DFT results

Q: What does r2SCAN give for ScCuBaSeS2 [Cmcm, no. 63]?
A: The bulk elastic modulus is 58 GPa.

Q: What does r2SCAN give for Ba3Au3Zn [C2/m]?
A: The bulk elastic modulus is 34 GPa.

Task: estimate the r2SCAN+rVV10 result for C8H5Mn2NO8 [P-1, no. 2].
Answer: bulk elastic modulus 35 GPa

Task: estimate the r2SCAN result for the La-Zn-Ga compound La2ZnGa7 [P-4m2, no. 115].
Answer: bulk elastic modulus 76 GPa

Q: What does r2SCAN give for gold rhodium fluoride (AuRhF6) [R-3, no. 148]?
A: The bulk elastic modulus is 45 GPa.

Q: What does r2SCAN give for the Sr-Mg-Ga compound Sr3Mg7Ga4 [C2/m, no. 12]?
A: The bulk elastic modulus is 39 GPa.

Task: estimate the r2SCAN result for Cr3GeN [P-42_1m, no. 113].
Answer: bulk elastic modulus 126 GPa

Q: What does r2SCAN give for Ho2Ni2Pb [Cmmm]?
A: The bulk elastic modulus is 85 GPa.

Task: estimate the r2SCAN result for Ba3Te4O11 [P-1, no. 2].
Answer: bulk elastic modulus 33 GPa

Task: estimate the r2SCAN result for yttrium gallium germanide (Y5Ga2Ge) [I4/mcm, no. 140].
Answer: bulk elastic modulus 64 GPa

Task: estimate the r2SCAN result for SrCaAuZn [Amm2].
Answer: bulk elastic modulus 36 GPa

Task: estimate the r2SCAN result for SmPS [Pnma, no. 62].
Answer: bulk elastic modulus 83 GPa